Simulation summary

Y5Ge2Bi [I4/mcm] | r²SCAN | cell volume per atom 26.8 A^3/atom